Calculated properties

crystal	case	method	solute-to-nearest-Cu distance for the Re solute [Å]	Bader charge of the rhenium solute [e]	volume of the Voronoi polyhedron around the Re solute [Å^3]
Re at the Σ3 symmetric tilt boundary with (111) boundary plane and [11̄0] tilt axis in fcc Cu	lowest-energy site, one solute atom per 0.66 nm²	r2SCAN	2.55	0.02	11.8